{"formula": "Se-Ge-S glass (16 at.% Ge and 9 at.% S, balance Se)", "xc": "r2SCAN+rVV10", "remark": "a learned potential made the glass", "electronic contribution to the dielectric constant": 6.31, "relative permittivity εr (static)": 7.70}
{"formula": "titanium aluminum hafnium oxide glass (Ti0.48Al0.4Hf0.12O1.8)", "xc": "r2SCAN+rVV10", "remark": "a learned potential made the glass", "electronic contribution to the dielectric constant": 4.31, "relative permittivity εr (static)": 19.5}
{"formula": "zinc gallium silicon oxide glass (Zn0.52Ga0.38Si0.1O1.29)", "xc": "r2SCAN+rVV10", "remark": "a learned potential made the glass", "electronic contribution to the dielectric constant": 3.58, "relative permittivity εr (static)": 11.3}
{"formula": "Hf23.6La9.5Zr5O42.7N19.2 glass", "xc": "r2SCAN+rVV10", "remark": "a learned potential made the glass", "electronic contribution to the dielectric constant": 5.25, "relative permittivity εr (static)": 24.8}
{"formula": "(Sn0.79Si0.21)O2 glass", "xc": "r2SCAN+rVV10", "remark": "a learned potential made the glass", "electronic contribution to the dielectric constant": 3.86, "relative permittivity εr (static)": 12.9}
{"formula": "barium silicon zirconium lanthanum oxide glass (Ba0.3Si0.3Zr0.22La0.18O1.61)", "xc": "r2SCAN+rVV10", "remark": "a learned potential made the glass", "electronic contribution to the dielectric constant": 3.35, "relative permittivity εr (static)": 15.3}
{"formula": "Se-As glass (39 at.% As, balance Se)", "xc": "r2SCAN+rVV10", "remark": "a learned potential made the glass", "electronic contribution to the dielectric constant": 8.52, "relative permittivity εr (static)": 12.5}
{"formula": "Te-Se-Ge glass (34 at.% Se and 30 at.% Ge, balance Te)", "xc": "r2SCAN+rVV10", "remark": "a learned potential made the glass", "electronic contribution to the dielectric constant": 10.4, "relative permittivity εr (static)": 17.5}
{"formula": "silicon titanium lithium oxide glass (Si0.67Ti0.2Li0.13O1.805)", "xc": "r2SCAN+rVV10", "remark": "a learned potential made the glass", "electronic contribution to the dielectric constant": 2.63, "relative permittivity εr (static)": 6.16}
{"formula": "zinc tin indium gallium oxide glass (Zn0.31Sn0.3In0.29Ga0.1O1.495)", "xc": "r2SCAN+rVV10", "remark": "a learned potential made the glass", "electronic contribution to the dielectric constant": 4.31, "relative permittivity εr (static)": 14.8}
{"formula": "amorphous La61Al29Ba10 oxynitride with 31% N", "xc": "r2SCAN+rVV10", "remark": "a learned potential made the glass", "electronic contribution to the dielectric constant": 4.68, "relative permittivity εr (static)": 24.2}
{"formula": "Si-H-O glass (19 at.% H and 10 at.% O, balance Si, ρ = 2.207 g/cm³)", "xc": "r2SCAN+rVV10", "remark": "a learned potential made the glass", "electronic contribution to the dielectric constant": 11.8, "relative permittivity εr (static)": 13.6}
{"formula": "titanium tantalum oxide glass (Ti0.6Ta0.4O2.2)", "xc": "r2SCAN+rVV10", "remark": "a learned potential made the glass", "electronic contribution to the dielectric constant": 4.92, "relative permittivity εr (static)": 25.6}
{"formula": "amorphous Al43Si34Y23 oxide", "xc": "r2SCAN+rVV10", "remark": "a learned potential made the glass", "electronic contribution to the dielectric constant": 2.85, "relative permittivity εr (static)": 9.01}
{"formula": "As-Se-In glass (40 at.% Se and 15 at.% In, balance As)", "xc": "r2SCAN+rVV10", "remark": "a learned potential made the glass", "electronic contribution to the dielectric constant": 10.4, "relative permittivity εr (static)": 18.1}
{"formula": "titanium bismuth oxide glass (Ti0.75Bi0.25O1.875)", "xc": "r2SCAN+rVV10", "remark": "a learned potential made the glass", "electronic contribution to the dielectric constant": 5.61, "relative permittivity εr (static)": 40.3}
{"formula": "amorphous La71Zr29 oxide", "xc": "r2SCAN+rVV10", "remark": "a learned potential made the glass", "electronic contribution to the dielectric constant": 4.34, "relative permittivity εr (static)": 25.6}
{"formula": "amorphous In61Zn24W15 oxide", "xc": "r2SCAN+rVV10", "remark": "a learned potential made the glass", "electronic contribution to the dielectric constant": 4.46, "relative permittivity εr (static)": 18.0}
{"formula": "amorphous La53Ti47 oxide", "xc": "r2SCAN+rVV10", "remark": "a learned potential made the glass", "electronic contribution to the dielectric constant": 4.52, "relative permittivity εr (static)": 24.9}
{"formula": "As-Se-Te glass (37 at.% Se and 25 at.% Te, balance As)", "xc": "r2SCAN+rVV10", "remark": "a learned potential made the glass", "electronic contribution to the dielectric constant": 10.6, "relative permittivity εr (static)": 15.5}
{"formula": "Se-Ge-In glass (22 at.% Ge and 13 at.% In, balance Se)", "xc": "r2SCAN+rVV10", "remark": "a learned potential made the glass", "electronic contribution to the dielectric constant": 7.30, "relative permittivity εr (static)": 12.3}
{"formula": "Te-Se-Sb-As glass (27 at.% Se, 18 at.% Sb and 8 at.% As, balance Te)", "xc": "r2SCAN+rVV10", "remark": "a learned potential made the glass", "electronic contribution to the dielectric constant": 15.8, "relative permittivity εr (static)": 35.1}
{"formula": "Ge2Se3 glass", "xc": "r2SCAN+rVV10", "remark": "a learned potential made the glass", "electronic contribution to the dielectric constant": 8.01, "relative permittivity εr (static)": 15.7}
{"formula": "germanium tantalum oxide glass (Ge0.5Ta0.5O2.25)", "xc": "r2SCAN+rVV10", "remark": "a learned potential made the glass", "electronic contribution to the dielectric constant": 3.53, "relative permittivity εr (static)": 12.0}